{"formula": "PbZrO3", "sg": "Pbam", "case": "B on Zr's site", "xc": "HSE06", "d_min(B–O), q = +1 [Å]": 1.39, "displacement of B from the lattice site in charge state +1 [Å]": 1.19, "d_min(B–O), q = -1 [Å]": 1.39, "displacement of B from the lattice site in charge state -1 [Å]": 1.16, "d_min(B–O), q = -5 [Å]": 1.36, "displacement of B from the lattice site in charge state -5 [Å]": 1.35}
{"formula": "rhombohedral LaAlO3", "sg": "R-3c", "case": "B on Al's site", "xc": "DD-RSH-CAM", "d_min(B–O), q = +4 [Å]": 1.44, "displacement of B from the lattice site in charge state +4 [Å]": 0.60, "d_min(B–O), q = +2 [Å]": 1.45, "displacement of B from the lattice site in charge state +2 [Å]": 0.68, "d_min(B–O), q = 0 [Å]": 1.38, "displacement of B from the lattice site in charge state 0 [Å]": 0.91}